compound, symmetry, theory, highest long-lived on-site d-electron moment in the paramagnetic (PM) phase [μB], max. instantaneous d moment [μB], quasiparticle mass enhancement 1/Z
TiFeCoSi, F-43m, PBEsol+DMFT, 0.485, 1.678, 1.728